Simulation summary

With r2SCAN, we obtain for a Ga atom (neighbours O at 1.82, 1.85 and 1.91 Å; H at 1.63 Å; nearest metal In at 3.09 Å; 1.63 Å from the defect) at an O vacancy holding one H (charge +1; as H on metal; the missing O was bonded to 2 In and 1 Ga; nearest metals Ga at 2.0 Å, In at 2.3 Å, In at 2.7 Å, Zn at 3.7 Å and Ga at 3.8 Å) in amorphous phase of In-Ga-Zn-O with 10:1:1 cation stoichiometry (remark: such values missed their lab check; a learned potential made the glass) a ⁷¹Ga QCC (C_Q) of 18.9 MHz and an electric-field-gradient (EFG) asymmetry η of 0.23.

With r2SCAN, we obtain for a Ga atom (bonded to 5 O; 3.61 Å from the defect) at an O vacancy (charge +2; the missing O was bonded to 3 In; nearest metals In at 2.4 Å, In at 2.6 Å, In at 2.8 Å, In at 2.8 Å and Ga at 2.9 Å) in amorphous In-Ga oxide (In:Ga = 3:1) (remark: such values missed their lab check; a learned potential made the glass; the sign means little, as η is near 1) a ⁷¹Ga QCC (C_Q) of 20.7 MHz and an electric-field-gradient (EFG) asymmetry η of 1.

Calculations on a Ga atom (bonded to 5 O at 1.87 to 2.01 Å) in amorphous phase of In-Ga-Zn-O with 1:4:1 cation stoichiometry (undefected host, quenched structure no. 7) with HSE06 on r2SCAN geometries (remark: such values missed their lab check; a learned potential made the glass) yield a ⁷¹Ga QCC (C_Q) of 15.5 MHz.

Calculations on a Ga atom (bonded to 4 O at 1.85 to 1.89 Å) in amorphous indium gallium oxide with an atomic In:Ga ratio of 1:2 (undefected host, quenched structure no. 5) with HSE06 on r2SCAN geometries (remark: such values missed their lab check; a learned potential made the glass) yield a ⁷¹Ga QCC (C_Q) of 12.8 MHz.

Calculations on a Ga atom (bonded to 4 O; 2.39 Å from the defect) at interstitial H (charge -1; as a hydroxyl; nearest metals Ga at 2.4 Å, Ga at 2.6 Å, Zn at 2.6 Å, Ga at 2.7 Å and Zn at 2.9 Å) in amorphous gallium zinc oxide with an atomic Ga:Zn ratio of 5:1 with HSE06 on r2SCAN geometries (remark: such values missed their lab check; a learned potential made the glass; metals trap two of the electrons; includes a lasting rearrangement of the glass) yield a ⁷¹Ga QCC (C_Q) of 15.1 MHz.

With HSE06 on r2SCAN geometries, we obtain for a Ga atom (with a share of the trapped electrons; neighbours O at 1.91, 1.92 and 1.95 Å; nearest metal In at 2.66 Å; 1.57 Å from the defect) at an O vacancy holding one H (charge -1; as H on metal; the missing O was bonded to 1 In and 2 Ga; nearest metals Ga at 1.6 Å, In at 1.7 Å, Ga at 2.2 Å, Ga at 3.3 Å and In at 3.4 Å) in amorphous indium gallium oxide with an atomic In:Ga ratio of 1:5 (remark: such values missed their lab check; a learned potential made the glass; metals trap two of the electrons, and in HSE06 such forms are almost never as stable as charge +1; includes a lasting rearrangement of the glass; the sign means little, as η is near 1) a ⁷¹Ga QCC (C_Q) of -23.4 MHz and an electric-field-gradient (EFG) asymmetry η of 0.97.

Calculations on a Ga atom (neighbours O at 1.81, 1.89, 2.10 and 2.14 Å; H at 1.60 Å; nearest metal Ga at 2.96 Å; 1.6 Å from the defect) at interstitial H (charge -1; as H on metal; nearest metals Ga at 1.6 Å, Zn at 1.8 Å, Ga at 2.9 Å, Ga at 3.2 Å and Zn at 3.2 Å) in amorphous Ga-Zn oxide (Ga:Zn = 2:1) with HSE06 on r2SCAN geometries (remark: such values missed their lab check; a learned potential made the glass; usually not the lowest form at this charge) yield a ⁷¹Ga QCC (C_Q) of -32.7 MHz and an electric-field-gradient (EFG) asymmetry η of 0.52.

Calculations on a Ga atom (bonded to 4 O; 3.63 Å from the defect) at an O vacancy (charge 0; the missing O was bonded to 2 Ga; nearest metals Ga at 1.4 Å, Ga at 1.6 Å, Ga at 2.7 Å, Ga at 3.6 Å and Ga at 3.6 Å) in Ga2O3 in the amorphous phase with LAK on r2SCAN geometries (remark: such values missed their lab check; a learned potential made the glass) yield a ⁷¹Ga QCC (C_Q) of -12.0 MHz.